Simulation summary

optB88-vdW//r2SCAN+rVV10 predicts that the reaction C2H3O* → CH3* + CO* at a full inhibitor layer of acetic acid (bound by AcOH → C2H3O* + O* + ½ H2; 3.9 per nm²) on clean (110) surface of molybdenum (simulation cell cross-section 1.54 nm²) (remark: r2SCAN+rVV10 missed its lab check on layers' densities and losses) has an activation barrier of 1.32 eV.
HSE06-D3(BJ)//r2SCAN+rVV10 gives the reaction O-H* + SiMe2(NMe2)2 → O-SiMe2(NMe2)* + HNMe2 (SiMe2(NMe2)2 = bis(dimethylamino)dimethylsilane) on amorphous SiO2 with 4.1×10¹⁴ OH/cm² (simulation cell cross-section 1.45 nm²) (remark: r2SCAN+rVV10 missed its lab check on barriers; one patch of a glass that a learned potential made; the slab has a lower form) an activation barrier (from the adsorbed state) of 0.60 eV and a transition-state energy (relative to the separated reactants) of -0.69 eV.
ωB97M-V//r2SCAN+rVV10 predicts that the reaction C4H12NOSi* + H2 → C4H13NOSi + H* at a full inhibitor layer of bis(dimethylamino)dimethylsilane (bound by SiMe2(NMe2)2 + H* → SiC4H12N* + C2H7N; 1.8 per nm²) on amorphous Al2O3 with 7.2×10¹⁴ OH/cm² (simulation cell cross-section 1.11 nm²) (remark: r2SCAN+rVV10 missed its lab check on layers' densities and losses; an unconfirmed saddle; one patch of a glass that a learned potential made; the slab has a lower form) has an activation barrier (from the adsorbed state) of 1.90 eV and a transition-state energy (relative to the separated reactants) of 1.75 eV.
optB88-vdW//r2SCAN+rVV10 gives the reaction C4H10O3P* + H2O → BuPO3H2 + OH* at a full inhibitor layer of butylphosphonic acid (bound by BuPO3H2 + OH* → PC4H10O3* + H2O; 3.3 per nm²) on amorphous HfO2 with 6.7×10¹⁴ OH/cm² (simulation cell cross-section 1.19 nm²) (remark: r2SCAN+rVV10 missed its lab check on layers' densities and losses; includes a rearrangement of the surface; one patch of a glass that a learned potential made; the saddle may be that of another motion) an activation barrier (from the adsorbed state) of 0.86 eV.
RPBE//r2SCAN+rVV10 predicts that the reaction N-HfCl(NH2)2* + NH3 → N-Hf(NH2)3* + HCl (co-reactant's ligand exchange; following N-H* + HfCl4 → N-HfCl3* + HCl and then N-HfCl3* + NH3 → N-HfCl2(NH2)* + HCl and then N-HfCl2(NH2)* + NH3 → N-HfCl(NH2)2* + HCl; the grafted Hf is bonded to one N and three NH2 of the surface) on β-Si3N4(0001) bearing 6.0 NH2 groups and 6.0 NH groups per nm² (periodic surface cell, 1.50 nm²) (remark: r2SCAN+rVV10 missed its lab check on barriers) has an activation barrier (from the adsorbed state) of 1.04 eV, a transition-state energy (relative to the separated reactants) of 0.86 eV, a reverse barrier (from an intermediate) of 0.93 eV and an overall barrier (largest rise from any state to a later one, desorption included) of 1.69 eV.
r2SCAN+rVV10 predicts that the reaction 2 As (top layer) → As2(g) + a dimer vacancy (desorption of a group V dimer) at the two atoms of one dimer (bare As and bare As) on clean GaAs(001)-c(4×4)β, strained by +3.0% in its plane (the dimer is the middle one of its block, 1.35 nm² cell) (remark: not checked against measurements; for the first to leave a perfect terrace; no saddle was found) has an activation barrier of 4.38 eV.
r2SCAN+rVV10 gives the reaction B-N + NH3 → B-NH2 + H-N of one molecule with one B-N bond in a-SiBCN containing 8 at.% H (Si28B24N54C8H10 cell) (for a typical B–N bond of 1.45 Å, with 2 N and 1 C neighbors on the attacked B and 1 B and 2 Si on the leaving N, whose other bonds make angles of 104° and 116° with this bond) (remark: barely checked against measurements; the glass is a bond-switching model; other bonds change too; this glass's gap and easiest reactions may be those of defects; probably about 0.2 eV too low, to judge by coupled cluster on molecules; includes the molecule's move from another atom, where it may react more easily; the attacked bond doesn't fully break) an activation barrier (from the molecule's lowest state beside the bond) of 3.51 eV.
rev-vdW-DF2//r2SCAN+rVV10 gives the etch step (*GeCl)(*Si)2SiCl + HCl(g) → (*Si)2SiCl2 + *GeHCl (HCl breaking the Si-Ge dimer bond) on Si0.5Ge0.5(100)-(2×1), with one Cl on each dimer atom (at the Si that starts bonded to Cl at 2.05, Si at 2.34, Si at 2.36 and Ge at 2.47 Å, whose 2.47 Å bond breaks, 1.22 nm² cell) (remark: r2SCAN+rVV10 missed its lab check on barriers; one random arrangement of the alloy) an activation barrier (from the adsorbed state) of 1.54 eV, a transition-state energy (relative to the separated reactants) of 1.38 eV, a reverse barrier of 1.46 eV and an overall barrier (largest rise from any state to a later one) of 1.54 eV.
RPBE//r2SCAN+rVV10 predicts that the reaction ethanedithiol → C2H5S2* + H* (by S-H scission; ethanedithiol = 1,2-ethanedithiol) on bare W(110) (1.13 nm² cell) (remark: r2SCAN+rVV10 missed its lab check on barriers) has an activation barrier (from the adsorbed state) of 0.31 eV and a transition-state energy (relative to the separated reactants) of -1.06 eV.
r2SCAN+rVV10 gives the reaction O-H* + AlMe2Cl → O-AlMeCl* + CH4 (first ligand exchange) on hydroxylated monoclinic ZrO2(001) with 7.5×10¹⁴ cm⁻² bridging OH groups (periodic surface cell, 1.07 nm²) (remark: this method missed its lab check on barriers) an activation barrier (from the adsorbed state) of 0.70 eV, a transition-state energy (relative to the separated reactants) of -1.52 eV and a reverse barrier (from the adsorbed products) of 0.97 eV.
ωB97M-V//r2SCAN+rVV10 predicts that the reaction AsH3(g) + H* → AsH2* + H2(g) (exchange with a surface group; the two bonds swap partners) at a surface Ge atom on Ge(110) surface covered with adsorbed hydrogen (periodic surface cell, 1.36 nm²) (remark: not checked against measurements) has an activation barrier (from the adsorbed state) of 2.33 eV, a transition-state energy (relative to the separated reactants) of 2.15 eV, a reverse barrier (from the adsorbed products) of 2.64 eV and an overall barrier (largest rise from any state to a later one, desorption included) of 2.33 eV.
r2SCAN+rVV10 gives the reaction Si2H6(g) → SiH3* + SiH3* (dissociative adsorption) at the two atoms of the upper terrace's last dimer (bare Si and bare Si) on otherwise H-terminated Si(001)-(2×1) with rebonded SB steps (periodic surface cell, 4.73 nm²) (remark: this method missed its lab check on barriers) an activation barrier (from the adsorbed state) of 0.48 eV, a transition-state energy (relative to the separated reactants) of 0.14 eV, a reverse barrier of 2.67 eV and an overall barrier (largest rise from any state to a later one) of 0.48 eV.
r2SCAN+rVV10 predicts that the etch step HBr(g) → Br (on 1 Ru) + H (on 1 O) (HBr splitting its H-Br bond, starting over Ru and O) on Ru(0001), with a quarter layer of O in hcp hollows (2×2) (1.01 nm^2 surface supercell) (remark: not checked against measurements; no saddle was found) has an activation barrier (from the start of the path) of 0.00 eV.
r2SCAN+rVV10 gives the reaction H* + H* → H2(g) (recombinative desorption) at neighbouring atoms of two dimers in one row (Ge-H and Ge-H) on otherwise clean Si0.75Ge0.25(001)-(2×1) coherently strained to Si (−1.0% strain) (periodic surface cell, 2.36 nm²) (remark: this method missed its lab check on barriers; one random arrangement of the alloy) an activation barrier of 1.44 eV and a reverse barrier (from the adsorbed products) of 0.49 eV.
r2SCAN+rVV10 gives the reaction pyridine → C5H5N(H)* (in which the surface's O-H bond parts, with what it took from the surface in brackets) on amorphous Ta2O5 with 4.7×10¹⁴ OH/cm² (simulation cell cross-section 1.27 nm²) (remark: this method missed its lab check on barriers; from a constrained structure, not a true saddle; one patch of a glass that a learned potential made; the slab has a lower form) an activation barrier (from the adsorbed state) of 0.28 eV and a transition-state energy (relative to the separated reactants) of -1.17 eV.
HSE06-D3(BJ)//r2SCAN+rVV10 predicts that the reaction H* + H* → H2(g) (recombinative desorption) at neighbouring atoms of two dimers in one row (Ge-H and Ge-H) on otherwise clean Ge(001)-2×1 having one C atom as dimer partner of the first atom (periodic surface cell, 2.56 nm²) (remark: r2SCAN+rVV10 missed its lab check on barriers; a spin crossing wasn't calculated) has an activation barrier of 1.75 eV.